At the DFT-r2SCAN level, the (001) α-cristobalite GeO₂ surface (space group P4₁2₁2, tetragonal) (O termination above Ge) shows a surface energy per unit area of 1.75 J/m².
At the DFT-r2SCAN level, the (0001) EuAgP surface (space group P6₃/mmc, hexagonal) (half a plane of Eu termination above AgP) shows a surface energy per unit area of 0.96 J/m².
According to DFT-r2SCAN, the (001) surface of Dy2CoGe2 (space group C2/m) (ending in Dy over Ge) has a surface energy per unit area of 1.23 J/m².
At the r2SCAN+rVV10 level, the (0001) Mg₂Ga₂Se₃S₂ surface (space group P3̄m1, trigonal) (Se termination above Ga) shows a surface energy per unit area of 0.13 J/m².
At the r2SCAN+rVV10 level, the (10-10) surface of CaCuBi (space group P63/mmc) (ending in half a plane of Ca over CuBi) shows a surface energy per unit area of 1.05 J/m².
According to DFT-r2SCAN, the (011̄2) Ba₆Y₂W₃O₁₈ surface (space group R3̄m, rhombohedral) (Y termination above BaO) has a surface energy per unit area of 1.27 J/m².
At the DFT-r2SCAN level, the (201̄) Sc₅Rh surface (space group C2/m, monoclinic) (half a plane of Sc termination above Sc and Sc) shows a surface energy per unit area of 1.36 J/m².
According to DFT-r2SCAN, the (131) TaVB₃ surface (space group Cmcm, orthorhombic) (B termination above B and VB) has a surface energy per unit area of 2.52 J/m².
According to r2SCAN+rVV10, the (10-1) surface of C22H18CuN10O14S4 (space group P-1) (ending in 2 H (out of OH2) over S, C, O (out of OH2) and C) has a surface energy per unit area of 0.13 J/m².
At the DFT-r2SCAN level, the (10-10) surface of Hf2S (space group P63/mmc) (ending in half a plane of S over Hf) shows a surface energy per unit area of 1.84 J/m².
According to DFT-r2SCAN, the (010) surface of Pt7Zn12 (space group Pbam) (ending in PtZn over Zn) has a surface energy per unit area of 1.21 J/m².
According to DFT-r2SCAN, the (103) HfNi₂Si₂ surface (space group I4/mmm, tetragonal) (Ni termination above Si) has a surface energy per unit area of 1.79 J/m².